Simulation summary

At the r²SCAN+rVV10 level, the reaction SiH2I2(g) → SiH2I* + I* (dissociative adsorption; the two halves go to neighbouring atoms of two dimers in one row) at whichever two nearby dimer atoms give the lowest path (bare Si and bare Si) on 2×1-reconstructed clean Si(001) (lateral cell area of 2.36 nm²) (remark: this method missed its lab check on barriers; a lower path may exist; a state with two lone dangling bonds may have a lower, spin-polarized form) shows an activation barrier (from the adsorbed state) of 0.19 eV, a transition-state energy (relative to the separated reactants) of -0.60 eV, a reverse barrier of 2.33 eV and an overall barrier (largest rise from any state to a later one) of 0.19 eV. At the r²SCAN+rVV10 level, the reaction PhCOOH → C7H5O2* + H* (by O-H scission, opening one of the surface's Si-O bonds; PhCOOH = benzoic acid) on a-SiO2 with a surface OH coverage of 4.1 per nm² (slab cell with a surface area of 1.45 nm²) (remark: this method missed its lab check on barriers; one patch of a glass that a learned potential made; the slab has a lower form) shows an activation barrier (from the adsorbed state) of 1.23 eV and a transition-state energy (relative to the separated reactants) of -0.22 eV.